[r²SCAN+rVV10] Ag(111) substrate with a pseudomorphic Ti coating: biaxial misfit strain (positive if stretched) (against its own hcp (0001)) = -1.5 %